DFT results

Crystal & Symmetry & System & Functional & Remark & Result \\
\hline
zircon-type ZrSiO$_4$ & - & Vac$_{\mathrm{Si}}$ defect, net charge -3, electron spin 1/2, roughly Cs local symmetry & HSE06 & this charge is never the stable one & spin population summed over all O atoms 1.00 electrons; spin population summed over all Si atoms 0.01 electrons; spin population summed over all Zr atoms -0.01 electrons \\
columbium & Im-3m, cubic & Bi$_{\mathrm{Nb}}$ defect & RPBE + defect scattering theory & - & Δρ$_0$/c in the dilute limit 6.32 μΩ cm per at.% \\
Ir2 cluster on a (101)-oriented α-cristobalite SiO$_2$ substrate with NH$_2$ at an areal density of 4.9 nm⁻² & - & most stable isomer not lying flat on the surface & r2SCAN+rVV10 & the surface is metastable, as it has a lower form & shortest intracluster Ir–Ir distance 2.28 Å; minimum distance to surface N atoms 2.09 Å; Bader net charge on the supported cluster (positive = electron-deficient) -0.24 e; Σm_Hirshfeld over the cluster atoms (spin only) 1.9 μB; binding energy of the cluster to the surface, relative to the free cluster in the same frozen geometry (positive if bound) 2.49 eV \\
bare (111) face of copper & - & reaction HfCp(NMe2)3 → Hf(C5H5)(NMe2)2* + NMe2* (HfCp(NMe2)3 = (cyclopentadienyl)tris(dimethylamido)hafnium) at a full inhibitor layer of hexafluoroacetylacetone (enol) (bound by Hhfac → C5HO2F6* + ½ H2; 2.7 per nm²), less one molecule per cell,, cell footprint 1.48 nm², gas pressure set to 10 Pa & transition-state theory on r2SCAN+rVV10 & not checked against measurements; an unconfirmed saddle; the inhibitors move aside, over an unknown barrier; with estimated vibrations & log10 of the attempt frequency for reaction from the adsorbed state in s⁻¹ at 250 °C 9.8; log10 of the forward rate constant from the adsorbed state (s⁻¹) at 250 °C -4.2 \\
wurtzite-type Al$_{0.75}$Sc$_{0.25}$N doped with zinc on 8.33% of the cation sites and oxygen on 8.33% of the anion sites & - & fully relaxed, single Al$_{32}$Sc$_{12}$Zn$_4$N$_{44}$O$_4$ SQS, single domain & r2SCAN+rVV10 & not checked against measurements & piezoelectric coefficient e$_{33}$ 2.34 C/m2; piezoelectric coefficient e$_{31}$ -0.72 C/m2; piezoelectric coefficient e$_{15}$ -0.28 C/m2; effective e$_{31}$ of a clamped film -2.00 C/m2 \\
gas-phase reaction CH3CH2OH → CH2OH + CH3 & - & - & r2SCAN-D4//PBE0-D3(BJ) & not checked against measurements & heat of reaction, ΔH, at 298 K 329.2 kJ/mol \\
isolated neutral K–K diatomic system & - & lowest-energy spin-unrestricted solution found & scalar-relativistic r2SCAN & spin-contaminated, so the true ground state's may differ & excess of α over β electrons at an interatomic distance of 0.2 Å 2; excess of α over β electrons at an interatomic distance of 0.5 Å 0.00; excess of α over β electrons at an interatomic distance of 0.6 Å 0.00; excess of α over β electrons at an interatomic distance of 1 Å 2 \\
the reaction Ta(NH3)F5* → Ta(NH3)F4* + F* on N-terminated ε-TaN(10-11) & - & - & harmonic transition-state theory on RPBE//rev-vdW-DF2 & - & lg(k$_{fwd}$/s⁻¹) at 200 °C 11.1; lg(k$_{fwd}$/s⁻¹) at 300 °C 11.4; lg(k$_{fwd}$/s⁻¹) at 400 °C 11.6; log₁₀(k_−1/s⁻¹), reverse step, per site with θ = 1 for each reacting adsorbate, T = 300 °C 1.2 \\